AuPd [Pmma, orthorhombic], on the lattice of AuAg | DFT-r2SCAN | mean distance to the nearest neighbour: 2.851 Å | mean distance from the Pd site to its 12 nearest neighbours: 2.908 Å
AsNO [P4̄, tetragonal], on the lattice of PNO | DFT-r2SCAN (remark: doubtful: two programs disagree under PBEsol) | mean distance to the nearest neighbour: 1.711 Å
CsRbLi₂Te₂ [P4mm, tetragonal], on the lattice of CsKLi2Te2 | DFT-PBEsol | mean distance to the nearest neighbour: 3.117 Å | mean distance from the Rb site to its 14 nearest neighbours: 3.894 Å
Y₂ScInN₄ [P4/mmm, tetragonal], +3% biaxial strain in the (001) plane, other dimensions held | DFT-r2SCAN | mean distance to the nearest neighbour: 2.371 Å | shortest distance from In to its first shell of neighbours: 2.371 Å | longest distance from In to its first shell of neighbours: 2.454 Å
wurtzite BeO [P63mc], +3.6% shear strain between [11-20] and [0001] | DFT-r2SCAN | mean distance to the nearest neighbour: 1.635 Å | shortest distance from Be to its first shell of neighbours: 1.635 Å | longest distance from Be to its first shell of neighbours: 1.656 Å
AuAlS₂ [C2/c, monoclinic], +1.5% biaxial strain in the (001) plane, other dimensions held | DFT-r2SCAN | mean distance to the nearest neighbour: 2.361 Å | shortest distance from Al to its first shell of neighbours: 2.383 Å | longest distance from Al to its first shell of neighbours: 2.537 Å
Cd₂SnS₂Te [P3m1, trigonal], on the lattice of Pb2SnS2Te | DFT-r2SCAN | mean distance to the nearest neighbour: 2.682 Å | mean distance from the Cd site to its 6 nearest neighbours: 3.094 Å
Cu2In [Cmcm], +1.5% biaxial strain in the (001) plane, other dimensions held | DFT-r2SCAN | mean distance to the nearest neighbour: 2.593 Å | shortest distance from In to its first shell of neighbours: 2.721 Å | longest distance from In to its first shell of neighbours: 3.431 Å
Mn₇S₃Te₄ [Imm2, orthorhombic], on the lattice of Zn7S3Te4 | DFT-r2SCAN | mean distance to the nearest neighbour: 2.472 Å | mean distance from the Mn site to its 4 nearest neighbours: 2.527 Å
zinc silicon nitride [R3̄m, rhombohedral], +1% uniaxial strain along [11-20], other dimensions held | DFT-r2SCAN | mean distance to the nearest neighbour: 1.984 Å | shortest distance from Si to its first shell of neighbours: 1.911 Å | longest distance from Si to its first shell of neighbours: 1.927 Å
YMg₂SbO₆ [R3, rhombohedral], on the lattice of YCd2SbO6 | DFT-r2SCAN | mean distance to the nearest neighbour: 2.094 Å | mean distance from the Mg site to its 3 nearest neighbours: 2.173 Å
NbTiAl [Imma, orthorhombic], on the lattice of NbVAl | DFT-r2SCAN | mean distance to the nearest neighbour: 2.652 Å | mean distance from the Ti site to its 6 nearest neighbours: 2.527 Å
LiScPtSi [F-43m], +2% biaxial strain in the (001) plane, other dimensions held | DFT-r2SCAN | mean distance to the nearest neighbour: 2.712 Å | shortest distance from Si to its first shell of neighbours: 2.712 Å | longest distance from Si to its first shell of neighbours: 2.712 Å
Nb₆Cr [C2/m, monoclinic], +1% uniaxial strain along [100], other dimensions held | DFT-r2SCAN | mean distance to the nearest neighbour: 2.739 Å | shortest distance from Nb to its first shell of neighbours: 2.703 Å | longest distance from Nb to its first shell of neighbours: 3.386 Å
ordered TaGe₀.₅Si₁.₅ [Cm, monoclinic], on the lattice of W2GeSi3 | DFT-r2SCAN | mean distance to the nearest neighbour: 2.613 Å | mean distance from the Ta site to its 10 nearest neighbours: 2.642 Å
HfNiRhIn [F-43m], on the lattice of HfRuRhIn | DFT-r2SCAN | mean distance to the nearest neighbour: 2.779 Å | mean distance from the Ni site to its 8 nearest neighbours: 2.779 Å
InAl₄P₄As [R3m, rhombohedral], +2% uniaxial strain along [1-100], other dimensions held | DFT-r2SCAN | mean distance to the nearest neighbour: 2.405 Å | shortest distance from In to its first shell of neighbours: 2.502 Å | longest distance from In to its first shell of neighbours: 2.566 Å
TaGa2Al3 [P-4m2], on the lattice of HfGa2Al3 | DFT-r2SCAN | mean distance to the nearest neighbour: 2.644 Å | mean distance from the Ta site to its 12 nearest neighbours: 2.848 Å
NiAs-type scandium monotelluride, +2% uniaxial strain along [1-100], other dimensions held | DFT-r2SCAN | mean distance to the nearest neighbour: 2.965 Å | shortest distance from Sc to its first shell of neighbours: 2.965 Å | longest distance from Sc to its first shell of neighbours: 2.977 Å
1T-vanadium(IV) sulfide [P3̄m1, trigonal], +2.4% uniaxial strain along [11-20], other dimensions held | r2SCAN+D3(BJ) | mean distance to the nearest neighbour: 2.348 Å | shortest distance from V to its first shell of neighbours: 2.348 Å | longest distance from V to its first shell of neighbours: 2.369 Å
TiGeO₄ [P2₁2₁2, orthorhombic], on the lattice of SnGeO4 | DFT-r2SCAN | mean distance to the nearest neighbour: 1.933 Å | mean distance from the Ti site to its 6 nearest neighbours: 2.005 Å
anticotunnite dilithium sulfide, -1.5% biaxial strain in the (100) plane, other dimensions held | DFT-r2SCAN | mean distance to the nearest neighbour: 2.399 Å | shortest distance from S to its first shell of neighbours: 2.369 Å | longest distance from S to its first shell of neighbours: 2.811 Å
KHBr2 [R-3m], -3.6% uniaxial strain along [1-100], other dimensions held | DFT-HSE06 | mean distance to the nearest neighbour: 2.094 Å | shortest distance from Br to its first shell of neighbours: 1.691 Å | longest distance from Br to its first shell of neighbours: 1.691 Å
TiPt5 [Cmmm], on the lattice of TiRu5 | DFT-r2SCAN | mean distance to the nearest neighbour: 2.666 Å | mean distance from the Pt site to its 12 nearest neighbours: 2.710 Å
NbTi₂ [Fd3̄m, cubic], on the lattice of NbV2 | DFT-r2SCAN | mean distance to the nearest neighbour: 2.664 Å | mean distance from the Ti site to its 6 nearest neighbours: 2.520 Å
ordered KTe₀.₅S₁.₅ [Cc, monoclinic], on the lattice of Ag2TeS3 | DFT-PBEsol | mean distance to the nearest neighbour: 2.518 Å | mean distance from the K site to its 4 nearest neighbours: 2.787 Å
ordered PbSi₀.₅Ge₁.₅ [Imm2, orthorhombic], on the lattice of Sn2SiGe3 | DFT-r2SCAN | mean distance to the nearest neighbour: 2.504 Å | mean distance from the Pb site to its 4 nearest neighbours: 2.744 Å
Ga3AlP2Sb2 [P3m1], on the lattice of Ga3AlP2As2 | DFT-r2SCAN | mean distance to the nearest neighbour: 2.347 Å | mean distance from the Sb site to its 4 nearest neighbours: 2.497 Å
RbNaS [P4/nmm, tetragonal], +1% uniaxial strain along [001], other dimensions held | DFT-PBEsol | mean distance to the nearest neighbour: 2.993 Å | shortest distance from Rb to its first shell of neighbours: 3.346 Å | longest distance from Rb to its first shell of neighbours: 3.549 Å
AlB3As4 [R3m], on the lattice of AlB3P4 | DFT-r2SCAN | mean distance to the nearest neighbour: 2.023 Å | mean distance from the As site to its first shell of neighbours: 2.021 Å
Sc₂InAlN₄ [R3̄m, rhombohedral], +1.5% biaxial strain in the (0001) plane, other dimensions held | DFT-r2SCAN | mean distance to the nearest neighbour: 2.223 Å | shortest distance from N to its first shell of neighbours: 2.165 Å | longest distance from N to its first shell of neighbours: 2.312 Å
LaRh₂B₂O [I4/mmm, tetragonal], +1.5% shear strain between [110] and [001] | DFT-r2SCAN | mean distance to the nearest neighbour: 1.950 Å | shortest distance from O to its first shell of neighbours: 1.538 Å | longest distance from O to its first shell of neighbours: 1.538 Å